Computed values

Crystal; Case; Method; Remark; Result
methyl-terminated amorphous SiO2 with residual OH (2.8 Si-CH3 and 1.4 OH per nm²), a model of SiOCH; trichloro(cyclopentadienyl)hafnium adsorbed, 1.45 nm² of surface per supercell; transition-state theory on rev-vdW-DF2//r2SCAN+rVV10; "not checked against measurements; one patch of a glass that a learned potential made; the slab may have a lower form"; log10[k_des,mol (s⁻¹)] at 150 °C 12.6
bare Cu(111); "tetrakis(tert-butoxo)hafnium adsorbed on a full inhibitor layer of acetic acid (bound by AcOH → C2H3O2* + ½ H2; 6.7 per nm²), 1.48 nm² cell"; transition-state theory on optB88-vdW//r2SCAN+rVV10; "not checked against measurements; with estimated vibrations"; "log10[k_des,mol (s⁻¹)] at 150 °C 11.1; log10[k_des,mol (s⁻¹)] at 250 °C 13.0"
clean ruthenium (0001) surface; "tricarbonyl(2,3-dimethylbutadiene)ruthenium adsorbed on a full inhibitor layer of ethanol (bound by EtOH → C2H5O* + ½ H2; 5.7 per nm²), 1.57 nm² of surface per supercell"; transition-state theory on optB88-vdW//r2SCAN+rVV10; "not checked against measurements; with estimated vibrations"; log10[k_des,mol (s⁻¹)] at 150 °C 12.7
a-HfO2 with an OH site density of 6.7 sites/nm²; inhibitor layer of pyridine (bound by pyridine → pyridine*), A = 1.19 nm², θ = 0.8 molecules nm⁻²; transition-state theory on ωB97M-V//r2SCAN+rVV10; "r2SCAN+rVV10 missed its lab check on layers' densities and losses; one patch of a glass that a learned potential made; this layer may not form"; "log10[k_des,mol (s⁻¹)] at 150 °C 1.0; log10[k_des,mol (s⁻¹)] at 250 °C 4.1; log10[k_des,mol (s⁻¹)] at 350 °C 6.2; log10[k_des,mol (s⁻¹)] at 450 °C 7.6"
clean tungsten (110) surface; "bis(cyclopentadienyl)dimethylhafnium adsorbed on a full inhibitor layer of acetic acid (bound by AcOH → C2H3O2* + ½ H2; 7.4 per nm²), less one molecule per cell,, 1.48 nm² of surface per supercell"; transition-state theory on optB88-vdW//r2SCAN+rVV10; "not checked against measurements; with estimated vibrations"; "log10[k_des,mol (s⁻¹)] at 150 °C 11.8; log10[k_des,mol (s⁻¹)] at 250 °C 13.0"
a-Al2O3 with an OH site density of 7.2 sites/nm²; "tricarbonyl(trimethylenemethane)ruthenium adsorbed on a full inhibitor layer of bis(dimethylamino)dimethylsilane (bound by SiMe2(NMe2)2 + H* → SiC4H12N* + C2H7N; 1.8 per nm²), 1.11 nm² of surface per supercell"; transition-state theory on r2SCAN+rVV10; "not checked against measurements; one patch of a glass that a learned potential made; the slab has a lower form; with estimated vibrations"; log10[k_des,mol (s⁻¹)] at 150 °C 12.3
β-Si3N4(0001) with 6.0 Cl and 6.0 NH per nm²; aniline adsorbed, 1.50 nm² cell; transition-state theory on optB88-vdW//r2SCAN+rVV10; not checked against measurements; "log10[k_des,mol (s⁻¹)] at 150 °C 11.6; log10[k_des,mol (s⁻¹)] at 250 °C 12.6"
clean (100) surface of TiN; "tricarbonyl(2,3-dimethylbutadiene)ruthenium adsorbed on a full inhibitor layer of 3-hexyne (bound by hexyne → C6H9* + ½ H2; 2.8 per nm²), less one molecule per cell,, 1.78 nm² of surface per supercell"; transition-state theory on rev-vdW-DF2//r2SCAN+rVV10; "not checked against measurements; its electronic state is in doubt; the adsorbed precursor has a lower state, perhaps behind a barrier; with estimated vibrations"; log10[k_des,mol (s⁻¹)] at 150 °C 11.3
H/Si(100)-(2×1) at one H per dimer atom; (cyclopentadienyl)tris(dimethylamido)hafnium adsorbed, 1.18 nm² of surface per supercell; transition-state theory on HSE06-D3(BJ)//r2SCAN+rVV10; not checked against measurements; "log10[k_des,mol (s⁻¹)] at 150 °C 10.6; log10[k_des,mol (s⁻¹)] at 250 °C 12.2"